First-principles data

molybdenum phosphide (MoP) (P-6m2), unsupported (0001) film with a thickness of 0.8 nm, made, 5 atomic layers, symmetric P termination by RPBE on rescaled r2SCAN geometries (remark: this method missed its lab check on elements' work functions) => work function Φ 5.43 eV
lone manganese adatom on suspended monolayer graphene with a carbon monovacancy, adsorbed state, 71-atom supercell of the sheet by r2SCAN+rVV10 => work function on the side with the atom 3.88 eV
an adlayer of CH3O on Si-terminated C49-TiSi2(021) (axes a < c < b), 1.36 nm² cell by rev-vdW-DF2 => Φ at 7.4 adsorbates per nm² 3.29 eV, layer-averaged Bader charge of the adsorbates at a surface density of 7.4 nm⁻² -0.82 e
CH3C* on Si-terminated tetragonal MoSi2(112), A = 1.24 nm² by rev-vdW-DF2 (remark: the surface itself rearranges) => Φ at 7.3 adsorbates per nm² 3.91 eV, layer-averaged Bader charge of the adsorbates at a surface density of 7.3 nm⁻² -1.70 e, Φ at 8.9 adsorbates per nm² 3.83 eV, layer-averaged Bader charge of the adsorbates at a surface density of 8.9 nm⁻² -1.67 e
adsorbed layer of Br atoms on Rh(111), A = 1.01 nm² by rev-vdW-DF2 => Φ at 5.0 adsorbates per nm² 4.97 eV, layer-averaged Bader charge of the adsorbates at a surface density of 5.0 nm⁻² -0.25 e, Φ at 6.0 adsorbates per nm² 5.04 eV, layer-averaged Bader charge of the adsorbates at a surface density of 6.0 nm⁻² -0.25 e, Φ at 7.0 adsorbates per nm² 5.29 eV, layer-averaged Bader charge of the adsorbates at a surface density of 7.0 nm⁻² -0.25 e
Ru(0001) surface with a (2×2) quarter-monolayer oxygen overlayer at hcp sites and 4.0 subsequently adsorbed fluorine atoms per nm², cell area 1.01 nm² by r2SCAN+rVV10 (remark: this method missed its lab check on level shifts) => Φ 6.78 eV, Δφ vs. the unmodified surface 1.49 eV
epitaxial Nb strained to the in-plane lattice of Mg(0001), 1 ML thick by r2SCAN+rVV10 => Φ 4.39 eV, minimum interatomic distance between the first monolayer and substrate Mg 3.00 Å, abs(μ_spin) per atom (Hirshfeld, top layer) 1.56 μB, surface d-band center vs. EF, top layer 0.54 eV
TaN (P-6m2), free-standing 1.07 nm diameter [0001] nanowire, 24 atoms per repeat, as Ta12N12 by PBEsol on rescaled r2SCAN geometries (remark: this method missed its lab check on elements' work functions) => work function Φ 4.71 eV
pristine Cu(110), supercell area of 1.08 nm² by r2SCAN+rVV10 => Φ 4.54 eV
pristine Mo(110), full inhibitor layer of hexafluoroacetylacetone (enol) (bound by Hhfac → C5HO2F6* + ½ H2), 2.6 molecules per nm² in a 1.54 nm² surface cell by r2SCAN+rVV10 => Φ 5.13 eV
initially clean Ir(111) after adsorption of 1.3 Cl atoms per nm², cell area 0.76 nm² by r2SCAN+rVV10 (remark: this method missed its lab check on level shifts) => Φ 5.38 eV, Δφ vs. the unmodified surface -0.26 eV
CH3CH(CH3)O adlayer on the N/Ti-terminated TiN(100) surface, A = 1.07 nm² by rev-vdW-DF2 => Φ at 0.9 adsorbates per nm² 3.30 eV, layer-averaged Bader charge of the adsorbates at a surface density of 0.9 nm⁻² -0.59 e, Φ at 3.7 adsorbates per nm² 3.07 eV, layer-averaged Bader charge of the adsorbates at a surface density of 3.7 nm⁻² -0.56 e, Φ at 4.7 adsorbates per nm² 3.19 eV, layer-averaged Bader charge of the adsorbates at a surface density of 4.7 nm⁻² -0.55 e
initially clean Ni(110) after adsorption of 23.6 H atoms per nm², cell area 0.68 nm² by r2SCAN+rVV10 (remark: its electronic state is in doubt; this method missed its lab check on level shifts) => Φ 5.66 eV, Δφ vs. the unmodified surface 1.35 eV
bare W(110), inhibitor layer of benzoic acid (bound by PhCOOH → C7H5O2* + ½ H2), 1.48 nm² cell, 0.7 molecules per nm² by r2SCAN+rVV10 => Φ 4.52 eV
single Bi atom on freestanding pristine monolayer 1T-TiS2, adsorbed state, 48-atom supercell of the sheet by r2SCAN+rVV10 => work function on the side with the atom 4.70 eV
initially clean Al(100) after adsorption of 0.8 Cl atoms per nm², cell area 1.27 nm² by rev-vdW-DF2//r2SCAN+rVV10 (remark: r2SCAN+rVV10 missed its lab check on level shifts) => Φ 4.50 eV, Δφ vs. the unmodified surface 0.06 eV
pseudomorphic Ni on bare cubic TaN(100), 2 monolayers by r2SCAN+rVV10 (remark: includes a change of the substrate itself; a soft, vacancy-free slab, unlike the real crystal; the slab's layers can slide, which moves energies by 0.2 eV) => Φ 4.42 eV, minimum interatomic distance between the first monolayer and substrate N 1.99 Å, Bader charge per atom in the first layer -0.19 e, abs(μ_spin) per atom (Hirshfeld, top layer) 0.97 μB, surface d-band center vs. EF, top layer -1.68 eV
epitaxial Ru film lattice-matched in plane to bare Ti-terminated TiN(111), 2 monolayers by r2SCAN+rVV10 (remark: the slab's magnetism may be an artefact) => Φ 4.49 eV, minimum interatomic distance between the first monolayer and substrate Ti 2.71 Å, Bader charge per atom in the first layer -0.54 e, abs(μ_spin) per atom (Hirshfeld, top layer) 0.00 μB, surface d-band center vs. EF, top layer -1.29 eV
an adlayer of acac on Al/Ni-terminated NiAl(110), 1.64 nm² cell, acac: acetylacetonate by rev-vdW-DF2 => Φ at 0.6 adsorbates per nm² 4.34 eV, layer-averaged Bader charge of the adsorbates at a surface density of 0.6 nm⁻² -2.07 e, Φ at 1.2 adsorbates per nm² 3.70 eV, layer-averaged Bader charge of the adsorbates at a surface density of 1.2 nm⁻² -0.99 e, Φ at 1.8 adsorbates per nm² 3.40 eV, layer-averaged Bader charge of the adsorbates at a surface density of 1.8 nm⁻² -1.00 e
N(CH3)3 adlayer on Al-terminated Al3Ta(110), A = 1.4 nm² by rev-vdW-DF2 => Φ at 2.9 adsorbates per nm² 2.03 eV
pseudomorphic Hf on bare MgO(100), 3 monolayers by r2SCAN+rVV10 => Φ 4.28 eV, minimum interatomic distance between the first monolayer and substrate O 2.38 Å, abs(μ_spin) per atom (Hirshfeld, top layer) 0.49 μB, surface d-band center vs. EF, top layer 1.72 eV
elemental silver (Ag) (Fm-3m), free-standing wire, 1.55 nm across and running along [100],, 45 atoms per unit cell by r2SCAN (remark: this method missed its lab check on elements' work functions) => work function Φ 4.15 eV
nickel adatom layer on the silicon-terminated NiSi2(111) surface, A = 1.15 nm² by rev-vdW-DF2 (remark: lies above a mixture of thinner and denser layers in rev-vdW-DF2) => Φ at 5.2 adsorbates per nm² 4.65 eV, layer-averaged Bader charge of the adsorbates at a surface density of 5.2 nm⁻² -0.41 e
NO adlayer on the Ni/Si-terminated NiSi(111) surface, A = 1.16 nm² by rev-vdW-DF2 (remark: the surface itself rearranges; at best metastable in rev-vdW-DF2; the program warned about an electronic state) => Φ at 13.0 adsorbates per nm² 5.69 eV, layer-averaged Bader charge of the adsorbates at a surface density of 13.0 nm⁻² -1.17 e